DFT results

## YZnSbO in P4/nmm, (100) surface, 4.0 Å film
MACE-MPA-0 (machine-learned potential) results
surface energy σ: 0.54 J/m2

## Pb2GeBr6 in P-31m, sheet, 1L
SG4 results
ionization potential: 6.53 eV

## Pd2Te3 (palladium telluride) in R-3c, substitutional sulfur impurity at the tellurium site, substitution level 1/18
DFT-r2SCAN results
remark: doubtful: it relaxed to a cell whose proportions differ from the given one's by over 8%
mean density of states in a window of roughly ±0.4 eV centred on E_F: 0.515 states/eV per atom

## intermetallic Ti2FeAl3 (10-10) in P63/mmc, film thickness 4.4 Å
DFT-HSE06 results
mean density of states in a window of roughly ±0.2 eV centred on E_F: 0.299 states/eV per atom
spin polarisation of the electronic states near the Fermi level: 12.05 %
largest single-site spin moment (m_max): 2.499 μ_B

## BaCaCdPAs (1 0 0) in Cmc21, film thickness 8.7 Å
DFT-HSE06 results
calculated direct band gap: 1.337 eV

## CaPtP (calcium platinum phosphide) in P-6m2, (11-20)-oriented surface, film thickness 10.0 Å
DFT-PBEsol results
workfunction: 4.09 eV

## K2PdNiH6 (potassium palladium nickel hydride) in P-3m1
DFT-PBEsol results
atomic volume: 13.4 Å³ per atom

## Y3Pt8Cu in Cm, neutral Y-on-Pt antisite (site 1 of 4), 36-atom cell
DFT-PBEsol results
mean radial shift ⟨Δr⟩ of the defect's first neighbours (negative if inward): 0.042 angstrom
largest displacement of a host atom: 0.599 angstrom

## intermetallic Zr2NbPd (1 1 0) in P4/mmm, film thickness 4.7 Å
DFT-PBEsol results
remark: doubtful
mean density of states in a window of roughly ±0.2 eV centred on E_F: 1.359 states/eV per atom

## ordered Nb2BSn0.5Ge0.5 in P-6m2
BEEF-vdW results
mean density of states in a window of roughly ±0.2 eV centred on E_F: 0.509 states/eV per atom

## Sc2TiB6 (scandium titanium boride) in P-31m
DFT-r2SCAN results
mean density of states in a window of roughly ±0.4 eV centred on E_F: 0.255 states/eV per atom

## intermetallic Ba2SrAu6 in P-31m, neutral missing barium atom, relative to the pure elements, supercell of 27 atoms
DFT-PBEsol results
formation energy E_f: 3.61 eV

## Pb6STe5 in P-3m1, (10-10) surface, 3.9 Å film
DFT-HSE06 results
calculated electronic band gap: 0.82 eV

## BaAgAlH6 (barium silver aluminum hydride) in F-43m
DFT-r2SCAN results
mean density of states in a window of roughly ±0.2 eV centred on E_F: 0.031 states/eV per atom

## intermetallic Mg3GaSn4 in Pmmm, neutral hydrogen interstitial, supercell of 32 atoms
DFT-PBEsol results
mean density of states in a window of roughly ±0.4 eV centred on E_F: 0.431 states/eV per atom

## intermetallic Pd6Cu6In2Sn in C2/m
SOGGA results
calculated electronic band gap: 0.00 eV

## epsilon-indium(II) selenide, substitutional tin impurity at the selenium site (site 1 of 2), substitution level 1/16
vdW-DF-C09 results
remark: doubtful: it includes the strain energy of another functional's geometry
substitution energy: 2.60 eV

## HfTi2SiC4 in P3m1
PET-MAD-S 1.6 (machine-learned potential) results
remark: without LO-TO splitting
ω_max(Γ): 866 cm-1

## Pd3In2Sb, (110) film, about 12 Å thick (on the ordered crystal's own axes)
DFT-r2SCAN results
workfunction: 4.47 eV

## fergusonite lutetium orthoniobate in C2/c, substitutional erbium impurity at the lutetium site, substitution level 1/4
MACE-MPA-0 (machine-learned potential) results
substitution energy: 0.02 eV

## TlMnSbI6 in P312
DFT-HSE06 results
calculated electronic band gap: 2.76 eV

## Li2Hf3ZrN6 in Cm
DFT-HSE06 results
calculated electronic band gap: 2.87 eV

## TaRu5Si4, (101) film, about 9 Å thick (on the ordered crystal's own axes), with Mo for the outermost Ru
DFT-HSE06 results
calculated electronic band gap: 0.00 eV

## WC-type hafnium monosulfide
DFT-HSE06 results
mean density of states in a window of roughly ±0.4 eV centred on E_F: 0.062 states/eV per atom

## Ba3Sc2TaO9 (barium scandium tantalum oxide) in P-3m1, neutral missing barium atom (site 2 of 2), relative to the pure elements, supercell of 30 atoms
r2SCAN+SOC results
formation energy E_f: 10.20 eV

## intermetallic Mn3Co, (0001) film, thickness of about 8 Å, with substitution of the outermost Co by Ni
DFT (LDA) results
workfunction: 5.16 eV

## Ge6SnTe8 in R-3, sheet, 2 monolayers
r2SCAN+rVV10 results
electron affinity: 4.97 eV

## Mn2SeSO8 in Amm2
SevenNet-l3i5 (machine-learned potential) results
atomic volume: 13.3 Å³ per atom

## Tl2SeBr6 (1 0 1) in I4/m, film thickness 5.9 Å
DFT-HSE06 results
ionization potential: 7.26 eV

## Mo3WCo2Ni8Cu2 in I4/mmm
PET-OMat-S (machine-learned potential) results
bulk modulus B_0: 218 GPa

## intermetallic Zr3Fe2Cu (1 0 1) in P4/mmm, film thickness 8.9 Å
DFT-HSE06 results
workfunction: 3.49 eV

## intermetallic Ti2In5 in P4/mbm, substitutional thallium impurity at the indium site (site 1 of 2), substitution level 1/20
DFT-r2SCAN results
length of lattice vector a: 10.04 angstrom
lattice parameter c: 2.993 angstrom
doped-site bond distance d_avg, averaged over the 10 nearest neighbours: 2.997 angstrom
change in cell volume per atom: 0.323 %